GGA-PBEsol gives a strontium dopant on a barium site ($\mathrm{Sr_{Ba}}$) in Ba$_{2}$AuGa$_{3}$Al$_{4}$ (space group P$\bar{4}$m2, #115) (1 in every 8 substituted) an electronic density of states near the Fermi level (within about 0.4 eV) of 0.336 states/eV per atom.
rVV10 predicts that TaNb2WTe8 (space group Imm2) has an electronic density of states near the Fermi level (within about 0.4 eV) of 0.676 states/eV per atom.
OFR2 gives Ru$_{2}$CuAl$_{3}$ (space group P4/nmm, #129) an electronic density of states near the Fermi level (within about 0.4 eV) of 0.339 states/eV per atom.
r2SCAN-L predicts that Sc6GeSe2S3 (space group C2/m) has an electronic density of states near the Fermi level (within about 0.4 eV) of 0.477 states/eV per atom.
HSE predicts that the neutral strontium vacancy ($\mathrm{V_{Sr}}$) (18-fold site) in Sr$_{5}$Ga$_{9}$ (space group C2/m, #12) (calculated in a cell of 42 atoms) has an electronic density of states near the Fermi level (within about 0.4 eV) of 0.322 states/eV per atom.
rev-vdW-DF2 gives the neutral scandium vacancy ($\mathrm{V_{Sc}}$) in MgSc$_{2}$Br$_{6}$ (space group C2/m, #12) (calculated in a cell of 27 atoms) an electronic density of states near the Fermi level (within about 0.4 eV) of 0.455 states/eV per atom.
r2SCAN+SOC gives the neutral sulfur vacancy ($\mathrm{V_{S}}$) (site 3 of 4) in TaNb$_{2}$WS$_{8}$ (space group P$\bar{6}$m2, #187) (calculated in a cell of 48 atoms) an electronic density of states near the Fermi level (within about 0.4 eV) of 0.419 states/eV per atom.
SOGGA11 predicts that N substituting for C (next to 6 Hf) in Hf2Ti3Al2C3 (space group R3m) (1 in 12) has an electronic density of states near the Fermi level (within about 0.4 eV) of 0.338 states/eV per atom.